Calculated properties

SnGe2N4 (space group #11) was studied in PBEsol, where its CBM effective mass equals 0.19 m_e. Within LDA, a sheet of ScGe2SbS5 (space group #156) (1 layer thick) is found to have a CBM effective mass of 1.28 m_e.